DFT results

Task: estimate the HSE result for AcAg2O4 (C2/c).
Answer: calculated band gap 1.55 eV